{"formula": "Ba₂Ag₁₅Sn₂ intermetallic", "sg": "No. 166", "xc": "DFT-r2SCAN", "ε_2^inter(0.5 eV)": 110, "ε_2^inter(0.75 eV)": 76, "ε_2^inter(1 eV)": 51, "ε_2^inter(1.25 eV)": 33, "ε_2^inter(1.5 eV)": 20, "ε_2^inter(2 eV)": 11}